Computed values

Formula; Case; Method; Remark; Mean length of the As atom's bonds to the host (in the top atomic layer (a site that bears an adatom)) [Å]
clean Ge(111)-2×2 with adatoms; neutral As atom on Ge's site, 1.66 nm² cell; r2SCAN+rVV10; its electronic state is in doubt; 2.58